Q: What does HSE06+D3(BJ) give for S<sub>3</sub>TaTeW (P3m1) (uniaxially strained by +3% along [1-100], zero transverse strain)?
A: The calculated band gap E<sub>g</sub> is 0.00 eV.